Calculated properties

When the thermal ALD process for Ni₂Al₃ with Ni(CO)₄ as the first precursor and Al(CH₃)₃ as the second reactant on Al-terminated Ni₂Al₃(101̄1) (doses: 10 Pa for 2 s then 100 Pa for 10 s, with 5 s purges) is calculated with a mean-field microkinetic model on optB88-vdW//rev-vdW-DF2 (worse than guessing on published processes) (remark: this model missed its lab check; growth from the precursor alone may be false; the model has no sink for the precursor's carbon, so any that stays limits growth; saturation is unsure, as dense layers rebuild the surface; the cycles deposit an excess of the co-reactant's metal, with solid C favoured; the co-reactant alone keeps depositing its own metal), the net GPC (Al, 400 °C) is 2.7 atoms/nm² and the net GPC (Ni, 400 °C) is 0.00 atoms/nm².